First-principles data

an antiparallel PtSe$_2$/HfSe$_2$ heterobilayer with AbC AcB stacking (PtSe$_2$ on top) (anion positions in capital letters, lowest plane first, strained to remove the lattice mismatch) was studied in DFT (LDA) (remark: not checked against measurements), where its VBM energy with the top-side vacuum level set to zero equals -5.618 eV and its conduction band edge E$_c$ relative to the vacuum level on the upper side equals -5.328 eV.
Within binary-encounter-Bethe (BEB) theory on Hartree-Fock orbitals with an ωB97M-V threshold, gaseous CI3 (name: triiodomethyl radical) (remark: not checked against measurements) is found to have a total electron impact ionisation cross-section at 8 eV of 0.0718 Å², a total electron impact ionisation cross-section at 10 eV of 0.430 Å², a total electron impact ionisation cross-section at 12 eV of 2.05 Å², a total electron impact ionisation cross-section at 15 eV of 5.13 Å², a total electron impact ionisation cross-section at 20 eV of 9.46 Å² and a total electron impact ionisation cross-section at 30 eV of 14.2 Å².
The reaction Si-O + H2 → Si-H + H-O of one molecule with one Si-O bond in OSG network (SiCOH) of composition Si$_{30}$C$_{10}$O$_{55}$H$_{30}$ with a third as many CH3 groups as silicon atoms (at one 1.63 Å bond in a bridge with Si–O–Si angle 145°, chosen for an energetically low product, nearest neighbours 3 O and 1 C for the attacked Si and 2 Si for the leaving O) was studied in r2SCAN+rVV10 (remark: this method missed its lab check on reaction energies; the glass is a bond-switching model), where its reaction free energy (25 °C, 1 bar of each gas) equals 1.24 eV, its reaction free energy (400 °C, 1 bar of each gas) equals 1.70 eV and its reaction free energy (900 °C, 1 bar of each gas) equals 2.32 eV.
Within r2SCAN+rVV10, wurtzite GaN with Gd on 16.7% of the cation sites ((0001) film at 0% biaxial strain, one quasi-random Ga40Gd8N48 cell) is found to have an effective coordination number (ECN) of Ga of 4.0, a mean bond length around Ga of 1.960 Å, an effective coordination number (ECN) of Gd of 4.0, a mean bond length around Gd of 2.244 Å, an effective coordination number (ECN) of N of 3.7 and a mean bond length around N of 1.978 Å.
A vacancy of O in rutile SnO2 in P42/mnm (in its lowest form at each charge) was studied in DFT (r2SCAN) (remark: not checked against measurements), where its lowest principal elastic dipole moment at charge +2 and E$_F$ = E$_v$ (positive sign: defect expands the lattice) equals -8.0 eV, its second-largest principal value of the elastic dipole tensor P$_{ij}$ at q = +2 with the Fermi level at the valence band edge (positive sign for expansion) equals 6.4 eV and its largest elastic dipole eigenvalue at charge +2, Fermi energy at the valence-band maximum (positive if the lattice expands) equals 8.8 eV.
InGaZnO4 (R3m) with Sb on 11.1% of the Zn sites (1.4×10²¹ cm⁻³) (crystal with Ga and Zn in separate layers, periodic array of neutral dopants, at the undoped r2SCAN lattice, no spin-orbit coupling) was studied in DFT (r2SCAN) (remark: not checked against measurements), where its shift with doping of the lowest-lying state of the split conduction band minimum (CBM) equals -0.971 eV, its unfolding weight of the lowest-energy CBM sublevel equals 46 %, its shift with doping of the next-to-lowest level of the split conduction band minimum (CBM) equals 0.580 eV and its CB-edge spectral weight in the 2nd-lowest split level equals 52 %.
the gas-phase reaction MoOF4 + H2 → Mo(O)HF3 + HF was studied in transition-state theory on CCSD(T)//PBE0-D3(BJ) (remark: not checked against measurements), where its log10 of the pseudo-first-order rate constant in s⁻¹ at 100 Pa of co-reactant and 200 °C equals -14.0, its log10 of the pseudo-first-order rate constant in s⁻¹ at 100 Pa of co-reactant and 300 °C equals -10.8 and its log10 of the pseudo-first-order rate constant in s⁻¹ at 100 Pa of co-reactant and 400 °C equals -8.6.
Within rev-vdW-DF2, the reaction SiCH3* → CH3* + Si* on Si-terminated C54-TiSi2(111) (remark: not checked against measurements; the surface itself rearranges) is found to have a Δ$_r$E for separately adsorbed species of 0.33 eV.
An O vacancy (charge 0; 4.8 Å into the amorphous Al2O3 from the interface at the Ga face (0001) of Al0.25Ga0.75N; nearest its centre are Al at 1.5 Å, Al at 1.7 Å and Al at 1.9 Å) in a stack of Al$_{0.25}$Ga$_{0.75}$N(0001) with an overlayer of Al$_2$O$_3$ was studied in PBEsol on HSE06 geometries (remark: atoms' shifts narrowly missed their lab check; one small model of the interface; the glass has partly ordered; atoms move off their sites), where its initial-state Al 2p binding energy shift due to the defect, for a single atom 1.5 Å from the defect centre equals 0.15 eV, its initial-state Al 2p binding energy shift due to the defect, for a single atom 1.7 Å from the defect centre equals -0.32 eV, its initial-state Al 2p binding energy shift due to the defect, for a single atom 1.9 Å from the defect centre equals -0.45 eV, its initial-state O 1s binding energy shift due to the defect, for a single atom 2.0 Å from the defect centre equals 0.89 eV, its initial-state O 1s binding energy shift due to the defect, for a single atom 2.4 Å from the defect centre equals 0.14 eV and its initial-state Al 2p binding energy shift due to the defect, for a single atom 2.8 Å from the defect centre equals 0.10 eV.
Within DFT (r2SCAN), an O atom (bonded to 1 In, 1 Ga and 1 Zn; to 1 In, 1 Ga and 2 Zn without the defect; 3.25 Å from the defect) at interstitial H (charge -1; as a hydroxyl; nearest metals Ga at 2.4 Å, Zn at 2.6 Å, In at 2.8 Å, In at 2.9 Å and Ga at 3.2 Å) in amorphous In-Ga-Zn-O (In:Ga:Zn = 1:4:1) (remark: not checked against measurements; a learned potential made the glass; metals trap two of the electrons, and in HSE06 such forms are almost never as stable as charge +1; without the cell's charged background, about 0.2 eV higher per unit of positive charge; with the core hole its sign may differ) is found to have an O 1s BE shift (initial state only) vs. mean O BE of the defect-free film of -0.29 eV and an O 1s binding energy shift in the initial-state approximation, relative to the same atom without the defect of -0.15 eV.
The reaction Ga(CH3)3(g) + H* → Ga(CH3)2* + CH4(g) (exchange with a surface group; the molecule's C atom bonds to the surface group's H atom, and the rest of the molecule stays on the surface) at a surface N atom on H-covered GaN(000-1) (H on three top atoms in four, 1.05 nm² cell) was studied in r2SCAN+rVV10 (remark: not checked against measurements), where its E$_{ads}$ before reaction (negative = bound) equals -1.78 eV, its net reaction energy including product desorption, from separated reactants to separated products equals -1.01 eV, its energy of reaction from isolated reactants to adsorbed products, before any product desorbs equals -1.18 eV and its E$_{des}$ of the gaseous product equals 0.17 eV.
fcc Cu(100) under a thin melt-quenched SiO2 layer deposited with about 4 extra O atoms per nm² (layer of 42 atoms per nm², mean of 2 samples, 102 Å² surface cell) was studied in DFT (r2SCAN) (remark: not checked against measurements; a learned potential made the layer), where its k∥-conserving fraction of electron reflection equals 0.50 and its interband reflection fraction for electrons equals 0.00.
Within ωB97M-V//ωB97X-D3(BJ), the gas-phase dissociative ionization e⁻ + HfCl3(OiPr) → HfCl3 + OiPr⁺ (rearranged) + 2 e⁻ (remark: not checked against measurements) is found to have a thermochemical threshold at 0 K of 11.02 eV.
the transfer of CH$_3$CH(CH$_2$)CH$_3$ from adsorbed Al(CH$_3$CH(CH$_2$)CH$_3$)Br to the Al-terminated Al$_3$Ta(110) surface leaving adsorbed AlBr was studied in harmonic transition-state theory on rev-vdW-DF2 (remark: this method missed its lab check on barriers), where its base-10 logarithm of the forward reaction rate constant in s⁻¹ at 200 °C equals 0.8, its base-10 logarithm of the forward reaction rate constant in s⁻¹ at 300 °C equals 2.8 and its base-10 logarithm of the forward reaction rate constant in s⁻¹ at 400 °C equals 4.2.
C14 Al$_2$Hf in P6$_3$/mmc was studied in rev-vdW-DF2, where its top of the phonon spectrum, neglecting LO/TO splitting equals 487 cm^-1, its zero-point vibrational energy (ZPVE) equals 0.041 eV atom⁻¹ and its S$_{vib}$ at 298 K per mole of formula units equals 83.7 J/(mol K).
Within rev-vdW-DF2//r2SCAN+rVV10, the reaction [CH3S]* + HfCp(NMe2)3 → NMe2* + [CH3S]Hf(C5H5)(NMe2)2 (HfCp(NMe2)3 = (cyclopentadienyl)tris(dimethylamido)hafnium) at a full inhibitor layer of methanethiol (bound by MeSH → CH3S* + ½ H2; 6.3 per nm²) on pristine Ru(0001) (1.57 nm² of surface per supercell) (remark: not checked against measurements; from a constrained structure, not a true saddle) is found to have a transition-state energy relative to the separated reactants of 2.82 eV and a ΔE‡ (from the adsorbed state) of 3.37 eV.
Within PBE0-D3(BJ)//ωB97X-D3(BJ), the gas-phase ion-pair formation e⁻ + Sn(NMe2) → Sn⁺ + NMe2⁻ + e⁻ (remark: not checked against measurements) is found to have a thermochemical threshold at 0 K of 9.21 eV.
Within HSE06-D3(BJ)//r2SCAN+rVV10, the reaction Si2H6(g) → SiH3* + SiH3* (dissociative adsorption; the two halves go to facing atoms of two dimer rows) at whichever two nearby dimer atoms give the lowest path (bare Si and bare Si) on clean Si(001)-(2×1) under −3.0% biaxial strain (slab model with a 2.22 nm² lateral cell) (remark: not checked against measurements) is found to have an E$_{ads}$ before reaction (negative = bound) of -0.83 eV and a reaction energy at the most stable site found, from separated reactants to product of -2.71 eV.
IrB (iridium monoboride) in Cmcm was studied in r2SCAN+rVV10//rev-vdW-DF2 (remark: not checked against measurements), where its formation enthalpy at 298 K including harmonic vibrational contributions equals -0.247 eV atom⁻¹.
the O–S pair (neutral atoms, isolated) (unrestricted formalism, lowest electronic state obtained) was studied in scalar-relativistic MP2 (remark: unlike r2SCAN's), where its net unpaired electron count at an internuclear distance of 0.1 Å equals 0.00.
Within rev-vdW-DF2//r2SCAN+rVV10, the reaction Cl* + SiH2Cl2 → H* + SiHCl3 on Si0.5Ge0.5(100)-(2×1), with one Cl on each dimer atom (1.22 nm² cell) (remark: r2SCAN+rVV10 missed its lab check on barriers; one random arrangement of the alloy) is found to have a ΔE‡ (from the adsorbed state) of 1.27 eV and a transition-state energy relative to the separated reactants of 1.04 eV.
Within DD-PBE0 on HSE06 geometries, an yttrium-on-silicon substitution in alpha-quartz silica (charge +1, spin 1, about C1 symmetry, nucleus: Si with 4 O at 1.59 to 1.67 Å, 3.94 Å from the atom with the most spin) (remark: a lower, rearranged state exists) is found to have a spin density integrated over the atom's Voronoi cell of -0.008 electrons.
HexSH adsorbed on bare RuO2(110) (coverage 0.85 per nm², reacted: split into C6H13S (on Ru) and H (on O), 1 S-H bond opened) was studied in rev-vdW-DF2 (remark: the same calculation in r2SCAN+rVV10 missed its lab check; other products may be lower), where its reactive adsorption energy from the gas (negative if exothermic) equals -2.94 eV.
Within PBE0-D3(BJ)//ωB97X-D3(BJ), the gas-phase dissociative ionization e⁻ + WOBr4 → WOBr3 + Br⁺ + 2 e⁻ (remark: not checked against measurements) is found to have a thermochemical threshold at 0 K of 13.93 eV.
AlTa$_3$C$_2$ in P6$_3$/mmc was studied in r2SCAN+SOC (remark: not checked against measurements), where its total Fermi surface area, summed over both spins equals 2.61 Å⁻², its v$_F$ (Fermi-surface average) equals 3.95 ×10⁵ m/s and its density of states at the Fermi level equals 0.0565 states/(eV atom).
the reactant complex of the gas-phase oxygen transfer Ru(dmbd)(CO)2 + N2O → RuO(dmbd)(CO)2 + N2 (singlet; dmbd: 2,3-dimethylbutadiene) was studied in ωB97X-D3(BJ), where its N–O separation for the bond that undergoes scission in the reaction equals 1.18 Å, its N-O Mayer bond order (bond broken by the reaction) equals 1.85, its Ru–O distance (bond formed in the reaction) equals 4.42 Å and its MBO of the Ru–O bond that forms in the reaction equals 0.02.
Within r2SCAN-D4//ωB97X-D3(BJ), e + SiF$_3$(NiPr$_2$) → F + SiF$_2$(NiPr$_2$)+ + 2e (dissociative ionization, gas phase) (remark: not checked against measurements) is found to have a thermochemical threshold at 0 K of 13.62 eV.
A Si dangling bond (backed by three Si, a centre of the Pb family) (charge 0; spin moment 1 μB; 1.1 Å into the Si from the interface; nearest its centre are Si at 0.0 Å, Si at 2.3 Å and Si at 2.4 Å) in a stack of SiO$_2$ film on the Si(001) substrate in model 2 was studied in PBEsol on HSE06 geometries (remark: atoms' shifts narrowly missed their lab check; one small model of the interface), where its initial-state Si 2p binding energy shift due to the defect, for a single atom 0.0 Å from the defect centre equals 0.22 eV, its initial-state Si 2p binding energy shift due to the defect, for a single atom 2.3 Å from the defect centre equals 0.06 eV, its defect-induced initial-state Si 2p binding-energy shift averaged over 2 atoms 2.4 Å from the defect center equals 0.03 eV, its initial-state O 1s binding energy shift due to the defect, for a single atom 3.3 Å from the defect centre equals 0.01 eV, its initial-state O 1s binding energy shift due to the defect, for a single atom 3.4 Å from the defect centre equals 0.00 eV and its initial-state O 1s binding energy shift due to the defect, for a single atom 3.5 Å from the defect centre equals -0.01 eV.
Within hybrid DFT (HSE06), AlNb$_2$C MAX phase (remark: not checked against measurements) is found to have a resistivity–mean free path product for transport along a, constant-λ approximation of 9.96 ×10⁻¹⁶ Ω m², a c-axis ρ₀λ figure of merit in the constant-mean-free-path approximation of 43.0 ×10⁻¹⁶ Ω m² and a directionally averaged resistivity–mean free path product, constant-λ approximation of 13.4 ×10⁻¹⁶ Ω m².
Within ωB97X-D3(BJ), gaseous Mo(NH2)2⁻ (quartet, anion of: diamidomolybdenum) is found to have a center-to-ligand Mo-N separation of 2.006 Å and a N–Mo–N angle of 155 degrees.
An O atom (bonded to 3 In and 1 Zn; 3.26 Å from the defect) at an O vacancy holding one H (charge +1; as H on metal; the missing O was bonded to 3 In and 1 Zn; nearest metals Zn at 1.9 Å, In at 2.2 Å, In at 2.4 Å, In at 2.6 Å and In at 3.5 Å) in amorphous In-Ga-Zn-O (In:Ga:Zn = 2:1:1) was studied in DFT (r2SCAN) (remark: such values missed their lab check; a learned potential made the glass), where its ¹⁷O C_Q equals -3.20 MHz and its η$_Q$ equals 0.80.
the gas-phase addition RuOF4 + H2 → RuH(OH)F4 was studied in r2SCAN-D4//ωB97X-D3(BJ) (ωB97X-V for some structures) (remark: not checked against measurements; spin-contaminated; a species has a lower, rearranged form), where its heat of reaction ΔH at 298 K equals 67.0 kJ/mol.